First-principles data

Within DFT-LDA, CaPbTi2O6 [Pmm2] (remark: doubtful: it includes the strain energy of another functional's geometry) is found to have an E_form of -3.07 eV per atom.

Within GGA-PBEsol, the (001) surface of B20 MnSi [P213] (6.8 Å film) (remark: doubtful: it includes the strain energy of another functional's geometry) is found to have a surface energy per unit area of 2.55 J/m2.